Computed values

compound & symmetry & theory & shear modulus [GPa] & modulus of elasticity in tension [GPa] \\
\hline
Si$_{2}$B$_{2}$O$_{7}$ & Pmn2$_{1}$ & r²SCAN & 65 & 157 \\
ReSi2 & I4/mmm & r²SCAN & 134 & 340 \\
osmium diselenide (OsSe$_{2}$) & Pa$\bar{3}$ & r²SCAN & 118 & 289 \\
lead hafnium oxide (PbHfO$_{3}$) & R$\bar{3}$ & r²SCAN & 23 & 58 \\